Calculated properties

compound	case	method	remark	thickness between the outermost atomic planes [Å]	middle anion height relative to the mean metal height, up positive [Å]	out-of-plane polarization P_2D (positive upward) [pC/m]	electrostatic potential difference (top vacuum minus bottom vacuum) [V]
monolayer of AlGaTe3 adopting the α-In2Se3 structure, layer sequence Te–Ga–Te–Al–Te from top to bottom	relaxed from a polar start, fourfold metal below and sixfold above	GGA-PBEsol	not checked against measurements; rough, as the gap is nearly or fully closed; the polar form is unstable; another form is lower than the polar one	6.90	0.415	-7.94	-0.897